Formula, Space group, Functional, Result
Ba4FeOs2O12, R-3m, r²SCAN, Js 0.090 T; DOS spin polarization at EF -100 %
orthorhombic CaCo2AsN, No. 63, r²SCAN, n(N 2p) per atom summed over filled states 4.4; DOS-weighted average of E − EF over occupied N 2p states -4.68 eV
rhombohedral Ba4ScRu3O12, No. 166, r²SCAN, average atomic basin volume of barium from Bader analysis 22.2 Å3; average atomic basin volume of scandium from Bader analysis 8.2 Å3; average atomic basin volume of ruthenium from Bader analysis 10.0 Å3; average atomic basin volume of oxygen from Bader analysis 12.6 Å3
rhombohedral NiPd4Se8, No. 166, HSE06, computed bandgap 0.00 eV
CaYPd2, Fm-3m, r²SCAN, volume per atom 21.3 Å^3/atom
tetragonal Bi3O4Cl, No. 123, r²SCAN, minimum Bi–O interatomic distance 2.24 Å; minimum Bi–Cl interatomic distance 3.41 Å
Co4RuAl5, P4/mmm, r²SCAN, net magnetic moment μ 0.00 μB/atom
Rh6Zn5Ge, Cmmm, r²SCAN, EFG Vzz (Ge) -1.01 ×10²¹ V/m²; EFG asymmetry parameter η at the Ge site 0.68; unsigned quadrupole coupling constant (QCC) of Ge 4.78 MHz; highest nuclear quadrupole resonance frequency of germanium 0.766 MHz